According to BEEF-vdW, Mo_{Sn} in fluorite-type PtSn2 (Fm-3m) (1 in 16) has a density of states N(E) averaged over approximately EF ± 0.4 eV of 0.423 states/eV per atom, a spin polarisation near the Fermi level of 8.12 %, a net spin magnetisation per cell of 1.43 μB and a maximum local spin moment of 1.167 μB.

According to MACE-MPA-0 (machine-learned potential), the (101) surface of IrO2 (P42/mnm) (7.7 Å film) has a specific surface energy of 1.7 J/m^2.

According to vdW-DF-cx, a (110) surface slab of Ti3WRu2 (about 9 Å thick, with Ir for the outermost Ru) has a work function of 4.1 eV.

According to SevenNet-l3i5 (machine-learned potential), Mg_{Ca} (8-fold site) in tetragonal Ca2Ir2GaSi (P4mm) (1 in 8) has an energy of substitution of 0.6 eV.